non-crystalline SiBCN with 8 atom % H (represented by Si28B24N54C8H10), reaction B-C + H2O → B-OH + H-C of one molecule with one B-C bond, at one 1.42 Å bond picked for a low transition state, with the attacked B bonded to 1 N and 1 C, and the leaving C to 1 B and 2 Si at angles of 117° and 125° to the bond, before the molecule comes by r2SCAN+rVV10 (remark: the glass is a bond-switching model) -> partial charge of the attacked boron from Bader analysis 2.06 e, leaving C Bader charge -2.62 e